First-principles data

Bi1 Nb1 Sb1 Se6 (space group P1, #1) was studied in r2SCAN+rVV10, where its volume equals 25.9 Å^3/atom.
Within r²SCAN, Si5 Y1 (space group R-3m, #166) is found to have a volume of 20.6 Å^3/atom.
Cu5Si2 (space group P21/m) was studied in r²SCAN, where its volume equals 12.3 Å^3/atom.
Within r2SCAN+U, La4 Mg1 Mo2 O12 (space group P-1, #2) is found to have a volume of 13.6 Å^3/atom.